DFT results

| crystal | space group | system | functional | remark | result |
|---|---|---|---|---|---|
| monoclinic diarsenic triselenide | - | Si_Se, 4e position, CN = 2 (As), average neighbour distance 2.43 Å | r2SCAN+rVV10 | - | d_min(Si–Se), q = -1 2.41 angstrom; displacement of Si from the lattice site in charge state -1 0.23 angstrom; d_min(Si–As), q = -2 2.40 angstrom; displacement of Si from the lattice site in charge state -2 0.66 angstrom |
| alpha-germanium(II) selenide | - | Si_Ge | DD-RSH-CAM | - | d_min(Si–Se), q = 0 2.42 angstrom; displacement of Si from the lattice site in charge state 0 0.08 angstrom |
| wurtzite cadmium(II) selenide | #186 | Si_i | r2SCAN+rVV10 | - | d_min(Si–Se), q = +2 2.56 angstrom; d_min(Si–Se), q = 0 2.38 angstrom |
| cristobalite-like GeSe2 | I-42d | interstitial Si | DD-RSH-CAM | this charge state isn't settled | d_min(Si–Se), q = +4 2.34 angstrom; d_min(Si–Se), q = +2 2.56 angstrom; d_min(Si–Se), q = +1 2.22 angstrom; d_min(Si–Se), q = 0 2.24 angstrom; d_min(Si–Se), q = -1 2.24 angstrom; d_min(Si–Se), q = -2 2.21 angstrom |